DFT results

Si0.5Ge0.5(100)-(2×1), with one H on each dimer atom, etch step (*Ge)(*GeH)(*Si)SiH + H2O(g) → (*GeH)(*Si)SiH(OH) + *GeH (H2O breaking the Si-Ge back bond), at the Si that starts bonded to H at 1.49, Si at 2.36, Ge at 2.40 and Ge at 2.45 Å, whose 2.40 Å bond breaks, 1.22 nm² cell
functional: r²SCAN+rVV10
remark: this method missed its lab check on barriers; one random arrangement of the alloy
reaction barrier measured from the adsorbed initial state: 1.41 eV
ΔETS vs. isolated reactants: 1.15 eV
reverse barrier: 1.09 eV
effective barrier (largest energy rise from an earlier to a later state along the pathway): 1.41 eV